Computed values

Compound  Space group  Case  Functional  Remark  Result
gas-phase reaction RhI3 → RhI2 + I  -  -  optB88-vdW//PBE0-D3(BJ)  not checked against measurements; a ground state's spin is unsure  enthalpy of reaction at 298 K 202.2 kJ mol⁻¹
pre-reaction complex for the gas-phase reaction Mo(CO)₅ + SiH₃OH → MoH(OSiH₃)(CO)₅  -  singlet; second reactant: a molecular model of a lone silanol, in its smallest model; surface modeled: silica  ωB97X-D3(BJ)  -  relative entropy at 298 K and 1 bar (vs. separated reactants) -147.1 J/(mol K); Hirshfeld partial charge summed over the first reactant's atoms -0.14 e
gas-phase oxidative-addition pathway from Ru(CO)₃ + N₂H₄ to Ru(NH₂)₂(CO)₃  -  -  PW6B95-D3(BJ)//ωB97X-D3(BJ)  the same calculation in ωB97M-V missed its lab check on activation energies; spin-contaminated; a lower saddle may exist  activation enthalpy at 298 K relative to the separated reactants on the singlet surface -8.7 kJ mol⁻¹
InGaZnO₄ in the amorphous state  -  O atom (bonded to 1 Ga and 2 Zn; 2.82 Å from the defect) at an O vacancy (charge 0; the missing O was bonded to 1 In, 1 Ga and 1 Zn; nearest metals In at 1.4 Å, Ga at 1.6 Å, Zn at 2.3 Å, Zn at 2.8 Å and Zn at 3.0 Å)  r²SCAN  not checked against measurements; a learned potential made the glass; with the core hole its sign may differ  initial-state ΔBE(O 1s) vs. the O mean in the defect-free film 0.07 eV; O 1s binding energy shift in the initial-state approximation, relative to the same atom without the defect 0.06 eV
reactant complex of the gas-phase abstraction Ir(EtCp)(cod) + H → Ir(cyclo[C(CH2CH2)CHCHCHCH])(cod) + H2  -  doublet; cod: 1,5-cyclooctadiene  ωB97M-V//ωB97X-D3(BJ)  not checked against measurements  H(298 K) − ΣH(free reactants, 298 K) 0.7 kJ mol⁻¹
Sc5Sn3  P63/mcm  r2SCAN structure  r²SCAN+SOC  -  a-axis ρ₀λ figure of merit in the constant-mean-free-path approximation 39.9 ×10⁻¹⁶ Ω m²; resistivity–mean free path product for transport along c, constant-λ approximation 32.5 ×10⁻¹⁶ Ω m²; resistivity-mean free path product ρλ in the constant-λ approximation (from the orientationally averaged conductivity) 37.1 ×10⁻¹⁶ Ω m²
AlMe3 adsorbed on a free monolayer of MoSe2  -  coverage 0.66 per nm², intact  ωB97M-V//r²SCAN+rVV10  not checked against measurements  binding energy relative to ½ Al2Me6(g) (negative = more stable than the free dimer) -0.14 eV
amorphous In-Ga-Zn-O (In:Ga:Zn = 3:1:1)  -  In atom (neighbours O at 2.06, 2.10, 2.13 and 2.17 Å; H at 1.85 Å; nearest metal Ga at 3.10 Å; 1.85 Å from the defect) at an O vacancy holding one H (charge +1; as H on metal; the missing O was bonded to 2 In and 1 Zn; nearest metals In at 1.9 Å, In at 2.2 Å, Zn at 3.0 Å, Ga at 3.2 Å and In at 3.7 Å)  LAK ΔSCF on r²SCAN geometries  not checked against measurements; a learned potential made the glass; includes a lasting rearrangement of the glass; without the cell's charged background, about 0.2 eV higher per unit of positive charge  In 3d chemical shift in binding energy, referenced to the average of all In sites in the defect-free film -0.21 eV
bare Mo(110)  -  surface Mo atom (bonded to 10 Mo, and to 2 C of the adsorbate; 0.1 Å above the adsorbate-free surface's top heavy atom; one of 2 alike) beside intact adsorbed benzene, coverage 0.89 per nm²  r²SCAN+rVV10  -  length of the shortest molybdenum–molybdenum bond 2.72 angstrom; length of the longest molybdenum–molybdenum bond 3.16 angstrom; d_min(Mo_surf–C_ads) 2.21 angstrom; longest surface–adsorbate Mo–C bond 2.55 angstrom
β-Si₃N₄(101̄0) (NH₂: 4.5 nm⁻², NH: 4.5 nm⁻²)  -  etch step (*N)3Si(NH2) + HF(g) → (*N)2SiF(NH2) + *NH (HF breaking the Si-N back bond, with a neighbouring group of the surface as the proton's relay), periodic slab with a lateral area of 1.32 nm²  r²SCAN+rVV10  -  length of the newly formed Si–F bond in the product 1.63 angstrom; length of the new N-H bond in the product (shorter of two) 1.01 Å; length of the new N-H bond in the product (longer of two) 1.02 Å
Ge in place of one Ni atom 4.0 Å below the Ni/Si-terminated NiSi(111) surface  -  axes b < a < c  rev-vdW-DF2  -  perpendicular height of germanium measured from the outermost atoms of the clean surface -3.91 angstrom; off-center displacement of Ge 0.09 angstrom; nearest-neighbor Ge–Si distance 2.46 angstrom; nearest-neighbor Ge–Ni distance 2.60 angstrom; net Bader charge of Ge -0.15 e; maximum host-atom displacement Δr_max 0.27 angstrom
the reaction Al(CH3)2Cl* + TiBr4* → Al(CH3)2BrCl* + TiBr3* on Al-terminated Al3Ti(110)  -  -  r²SCAN+rVV10//rev-vdW-DF2  the same calculation in rev-vdW-DF2 missed its lab check; an adsorbate has partly split; may include the slab's own magnetism; the program warned about an electronic state; only an estimate, as no saddle converged  activation energy relative to the separately adsorbed reactants 0.65 eV
gas-phase dissociative electron attachment e⁻ + SiMe3(CH2tBu) → SiMe2(CH2tBu)⁻ + CH3  -  -  B2GP-PLYP-D3(BJ)//ωB97X-D3(BJ)  not checked against measurements  0 K thermochemical threshold energy 2.88 eV
In–H bond scission on electron attachment to gas-phase InH giving In⁻ and neutral H  -  -  ωB97M-V//ωB97X-D3(BJ)  not checked against measurements; an atom's spin-orbit lowering may be too small  0 K thermochemical threshold energy 2.24 eV
gas-phase reaction [GaMe2(NMe2)]2 → 2 GaMe2(NMe2)  -  -  a collision-limit estimate on r²SCAN-D4//PBE0-D3(BJ)  not checked against measurements  log10 of the upper limit to the high-pressure-limit rate constant (s⁻¹) at 200 °C 0.5; log10 of the upper limit to the high-pressure-limit rate constant (s⁻¹) at 300 °C 3.9; log10 of the upper limit to the high-pressure-limit rate constant (s⁻¹) at 400 °C 6.2
ZnO (wurtzite), Sc content 4.17% of cation sites, compensating cation vacancies 2.08% of cation sites  -  unstressed, one Zn₄₅Sc₂O₄₈ SQS, uniform polarity inversion across the flat-layer hexagonal state  r²SCAN+rVV10  not checked against measurements  activation barrier for ferroelectric switching 78.6 meV per formula unit; reaction energy of polarization switching, E_final − E_initial, without dopant rearrangement 0.8 meV per formula unit
clean Ru(0001) surface  -  reaction Hf(OtBu)4 → Hf(OtBu)3* + OtBu* (Hf(OtBu)4 = tetrakis(tert-butoxo)hafnium) at a full inhibitor layer of acetylacetone (enol) (bound by Hacac → C5H7O2* + ½ H2; 2.5 per nm²), lateral cell area: 1.57 nm²  r²SCAN+rVV10  an unconfirmed saddle; the inhibitors move aside, over an unknown barrier  transition-state Bader charge of the reacting Ru atom 0.08 e; transition-state Bader charge of the reacting Hf atom 2.62 e; transition-state Bader charge of the reacting O atom -1.17 e
reaction Mo(CH3C(CH2)(CH3)N)((CH3)3CN)* → Mo((CH3)3CN)* + CH3C(CH2)(CH3)N* on Mo/N-terminated β-Mo2N(001)  -  -  rev-vdW-DF2  -  dTS(Mo-N), breaking bond 2.79 angstrom; absolute value of the transition-state imaginary frequency, frozen slab 64 cm⁻¹; net charge on the adsorbate at the saddle point (Bader partitioning) -1.41 e; ΔZPE‡ (forward) -0.04 eV
hydrogen-terminated Si(001)-2×1 surface with an in-plane strain of −3.0%  -  neutral Sn atom on Si's site, periodic cell with a 2.22 nm² cross section  HSE06-D3(BJ)//r²SCAN+rVV10  its k-points omit Γ, so the gap may be too wide  calculated gap of the thin slab with its surface states (with Sn in the sixth atomic layer) 1.52 eV; highest occupied level of the slab (with Sn in the sixth atomic layer, relative to vacuum) -5.08 eV; lowest unoccupied level of the slab (with Sn in the sixth atomic layer, relative to vacuum) -3.56 eV; calculated gap of the thin slab with its surface states (with Sn in the ninth atomic layer) 1.51 eV; highest occupied level of the slab (with Sn in the ninth atomic layer, relative to vacuum) -5.08 eV; lowest unoccupied level of the slab (with Sn in the ninth atomic layer, relative to vacuum) -3.57 eV
excess Na atom in non-crystalline Ti₄₂C₁₇N₄₁  -  relaxed from the largest voids, site-averaged  r²SCAN  not checked against measurements; a learned potential made the glass  E_sol vs. bulk Na -0.23 eV
otherwise hydrogen-terminated Si(110) surface  -  band of the antisymmetric stretch of H bonded to two Si (one mode per cell) at the reacting site after the step SiH3* → SiH* + H2(g) (at two bonded surface atoms (Si-SiH3 and Si-H)), lateral cell size 1.3 nm²  GGA-PBEsol  not checked against measurements; the product may have lower forms; rough, from few k-points  sum of the two in-plane components of the infrared intensity per cell 2200 km/mol
one added water molecule (whole or as two hydroxyls) in amorphous In-Ga oxide (In:Ga = 1:1)  -  mean over sites beside voids, Fermi level at the conduction band minimum, against water vapour  r²SCAN  a learned potential made the glass; not checked against measurements, and a related check on crystals missed; without dispersion  formation energy (charge 0, as two hydroxyls) -1.04 eV; formation energy (charge 0, as a whole molecule) -0.67 eV
gas-phase dissociative electron attachment e⁻ + ReO3Me → ReO2Me⁻ + O  -  -  ωB97M-V//ωB97X-D3(BJ)  not checked against measurements  0 K thermochemical threshold energy 4.18 eV
amorphous In-Ga-Zn-O (In:Ga:Zn = 3:1:2)  -  O atom (bonded to 3 In, 1 Ga and 1 Zn; to 2 In and 1 Ga without the defect; 3.64 Å from the defect) at interstitial H (charge -1; as H on metal; nearest metals Ga at 1.7 Å, In at 1.9 Å, Zn at 2.2 Å, Ga at 3.0 Å and In at 3.4 Å)  LAK on r²SCAN geometries  such values missed their lab check; a learned potential made the glass; the structure isn't a minimum in HSE06; usually not the lowest form at this charge; the sign means little, as η is near 1  C_Q(¹⁷O) -1.69 MHz
ReOF₂ + F channel of gas-phase ReOF₃ dissociation  -  -  ωB97M-V//ωB97X-D3(BJ)  not checked against measurements  BDE at 0 K 4.03 eV
wurtzite AlN alloyed with Sr and Zr at 25% and 25% of the cation sites, respectively  -  fully relaxed Al₂₄Sr₁₂Zr₁₂N₄₈ supercell, one special quasi-random structure  r²SCAN  -  longitudinal bulk acoustic wave velocity along the c axis, open circuit 6.16 km s⁻¹
amorphous Ga-Zn oxide (Ga:Zn = 2:1)  -  Zn atom (bonded to 4 O; 3.10 Å from the defect) at an O vacancy (charge 0; the missing O was bonded to 1 Ga and 2 Zn; nearest metals Zn at 1.3 Å, Ga at 1.8 Å, Zn at 2.8 Å, Ga at 3.0 Å and Zn at 3.1 Å)  LAK on r²SCAN geometries  such values missed their lab check; a learned potential made the glass; includes a lasting rearrangement of the glass  C_Q(⁶⁷Zn) 27.6 MHz
free pair of neutral niobium and tantalum atoms  -  state: lowest found, energy reference: free atoms  scalar-relativistic MP2  not checked against measurements  interaction energy ΔE_int at 0.4 Å 6889.9 eV; interaction energy ΔE_int at 0.45 Å 4831.3 eV; interaction energy ΔE_int at 0.5 Å 3400.3 eV; interaction energy ΔE_int at 0.6 Å 1777.5 eV; interaction energy ΔE_int at 0.7 Å 1005.9 eV; interaction energy ΔE_int at 0.8 Å 590.8 eV
reaction Al(C2H5)(Cp)* → Al(Cp)* + C2H5* on Al/Ir-terminated IrAl(110)  -  -  RPBE//rev-vdW-DF2  this method puts whole depositions too far uphill  ΔE_rxn (species adsorbed separately) -0.11 eV
gaseous AlF3(thf)  -  thf: tetrahydrofuran  PBE0-D3(BJ)  -  Al-F bond length (central atom to ligand) 1.654 angstrom; Al-O bond length (central atom to ligand) 1.881 angstrom; q(Al) of the central atom, IAO 1.64 e; q(Al) of the central atom from Bader analysis 2.58 e
C₂H₄ adsorbate on Ru/Si-terminated RuSi(110) in the CsCl structure  -  -  optB88-vdW//rev-vdW-DF2  the same calculation in rev-vdW-DF2 missed its lab check on binding energies  G_ads (harmonic), 10 Pa, 200 °C 0.29 eV; G_ads (harmonic), 10 Pa, 300 °C 0.53 eV; G_ads (harmonic), 10 Pa, 400 °C 0.77 eV
individual W atom on the (100) surface of Rh  -  -  transition-state theory on PBEsol with r²SCAN+rVV10's prefactor  the same calculation in r2SCAN+rVV10 missed its lab check on barriers; the adatom is metastable, as it's lower once it enters or rearranges the surface; the prefactor is assumed, and may be tenfold off  exchange frequency per pathway with a surface atom at 25 °C 0.0025 s⁻¹; exchange frequency per pathway with a surface atom at 100 °C 2.5 s⁻¹; exchange frequency per pathway with a surface atom at 250 °C 6700 s⁻¹; exchange frequency per pathway with a surface atom at 400 °C 530000 s⁻¹